Computed values

According to r2SCAN, Ag1 F6 Rh1 Tl2 [Fm-3m, cubic] has an electron DOS mass m_de of 1.3 mₑ, an effective density of states at the conduction band edge at 300 K of 3.7e+19 cm^-3, an energy separation to the next conduction band of 1.37 eV, a hole effective mass of 9.2 mₑ, a hole density-of-states effective mass of 13 mₑ and a hole effective density of states (Nv) at 300 K of 1.2e+21 cm^-3.

According to r2SCAN+rVV10, ordered Hf0.25Zr0.75S2 [R-3m, rhombohedral] has an electron DOS mass m_de of 1.0 mₑ, an effective density of states at the conduction band edge at 300 K of 2.5e+19 cm^-3, an energy separation to the next conduction band of 0.02 eV, a hole effective mass of 0.89 mₑ, a hole density-of-states effective mass of 3.1 mₑ and a hole effective density of states (Nv) at 300 K of 1.4e+20 cm^-3.

According to r2SCAN+rVV10, ordered Hg0.5Cd0.5S [I-42d, tetragonal] has an electron DOS mass m_de of 0.083 mₑ, an effective density of states at the conduction band edge at 300 K of 6e+17 cm^-3, an energy separation to the next conduction band of 2.99 eV, a hole effective mass of 0.78 mₑ, a hole density-of-states effective mass of 1.9 mₑ and a hole effective density of states (Nv) at 300 K of 6.7e+19 cm^-3.

At the r2SCAN+rVV10 level, C12H24N3O12Sm [R3, rhombohedral] shows an electron DOS mass m_de of 11 mₑ, an effective density of states at the conduction band edge at 300 K of 9.7e+20 cm^-3, an energy separation to the next conduction band of 0.00 eV, a hole effective mass of 15 mₑ, a hole density-of-states effective mass of 11 mₑ and a hole effective density of states (Nv) at 300 K of 9.3e+20 cm^-3.